bare Co(0001), ordered monolayer of the alcohol C12H26O (R-OH → RO* + ½ H2, R = dodecyl), 3.81 molecules per nm², 1 per cell / rev-vdW-DF2 (remark: not checked against measurements) / energy of reaction per attached molecule starting from the unfunctionalised substrate and the gas (negative if downhill) -1.72 eV / grafting energy per unit area from the vapour onto the ungrafted surface (negative = favourable) -6.6 eV/nm² / WF of the uncoated surface 5.22 eV
Mo(110) (clean surface), ordered monolayer of the thiol C11H25NS (R-SH → RS* + ½ H2, R = 11-aminoundecyl), 1-molecule cell, 3.58 molecules/nm² / optB88-vdW on rev-vdW-DF2 geometries (remark: not checked against measurements) / energy of reaction per attached molecule starting from the unfunctionalised substrate and the gas (negative if downhill) -3.80 eV
bare wurtzite ZnO(10-10), ordered monolayer of the thiol C11H25NS (R-SH → RS* + H*, R = 11-aminoundecyl, H* on a surface anion), 4.47 molecules per nm², 3 per cell / rev-vdW-DF2 (remark: not checked against measurements) / energy of reaction per attached molecule starting from the unfunctionalised substrate and the gas (negative if downhill) -2.72 eV / grafting energy per unit area from the vapour onto the ungrafted surface (negative = favourable) -12.2 eV/nm²
bare Ta(110), ordered monolayer of the sulfonic acid C8H18O3S (R-SO3H → RSO3* + ½ H2, R = octyl), 4.35 molecules per nm², 1 per cell / optB88-vdW on rev-vdW-DF2 geometries (remark: not checked against measurements) / energy of reaction per attached molecule starting from the unfunctionalised substrate and the gas (negative if downhill) -3.45 eV
Ni(111) (clean surface), ordered monolayer of the alkyne C20H38 (R-C≡CH → RCC* + ½ H2, R = octadecyl), 2-molecule cell, 5.5 molecules/nm² / BEEF-vdW on rev-vdW-DF2 geometries (remark: not checked against measurements) / energy of reaction per attached molecule starting from the unfunctionalised substrate and the gas (negative if downhill) -2.22 eV / WF of the uncoated surface 5.27 eV
bare Cu(100), ordered monolayer of the sulfonic acid C4H10O3S (R-SO3H → RSO3* + ½ H2, R = butyl), 4.51 molecules per nm², 2 per cell / optB88-vdW on rev-vdW-DF2 geometries (remark: not checked against measurements) / energy of reaction per attached molecule starting from the unfunctionalised substrate and the gas (negative if downhill) -1.89 eV